DFT results

1. InTaNi2 (P4/mmm, #123): r²SCAN+rVV10 mean density of states in a window of roughly ±0.2 eV centred on EF 0.521 states/eV per atom, average Fermi velocity 4.153 10⁵ m/s
2. TaAu8 (I4/mmm, #139): LDA mean density of states in a window of roughly ±0.2 eV centred on EF 0.400 states/eV per atom
3. CuTi2Sb3 (P-4m2, #115), +1.8% shear, axes [100] and [001]: LDA mean density of states in a window of roughly ±0.2 eV centred on EF 0.749 states/eV per atom, strain energy 1.013 meV/atom, shear stress component 0.964 GPa
4. MnFeIr2Co2Pb2 (P-4m2, #115), lattice fixed to that of MnFeIr2Co2Ga2: r²SCAN mean density of states in a window of roughly ±0.2 eV centred on EF 0.348 states/eV per atom, spin polarization near EF -8.09 %, maximum site-projected spin moment 3.653 Bohr magnetons
5. BaCu2Sn2 (P4/nmm): r²SCAN-L (remark: doubtful) mean density of states in a window of roughly ±0.2 eV centred on EF 0.554 states/eV per atom
6. T′-La2CuO4, +2.4% shear, axes [100] and [001]: AM05 mean density of states in a window of roughly ±0.2 eV centred on EF 0.160 states/eV per atom, strain energy 1.146 meV/atom, shear stress component 1.089 GPa
7. Hf2ZnC (Cmcm, #63): SOGGA mean density of states in a window of roughly ±0.2 eV centred on EF 0.407 states/eV per atom
8. ordered Hf0.75Ti0.25Fe (P4/mmm, #123): PBEsol mean density of states in a window of roughly ±0.2 eV centred on EF 0.429 states/eV per atom, VRH shear modulus G 86.31 GPa, isotropic Young's modulus in the Voigt–Reuss–Hill (VRH) scheme 225.2 GPa, elastic stiffness c11 361.2 GPa, elastic stiffness c12 104.2 GPa, elastic stiffness c13 108.7 GPa
9. SnPt2S2Se4 (P3m1): vdW-DF mean density of states in a window of roughly ±0.2 eV centred on EF 0.107 states/eV per atom
10. TaW3Cu2 (Cmmm, #65), under uniaxial strain of -1.5% in the [010] direction: r²SCAN mean density of states in a window of roughly ±0.2 eV centred on EF 0.647 states/eV per atom, strain energy 2.619 meV/atom, σ (uniaxial, tension positive) -3.693 GPa
11. Sc3Pd2GaSn3 (P-6): r²SCAN+SOC mean density of states in a window of roughly ±0.2 eV centred on EF 0.487 states/eV per atom
12. La4RuAu3 (Pmm2, #25): HSEsol mean density of states in a window of roughly ±0.2 eV centred on EF 0.565 states/eV per atom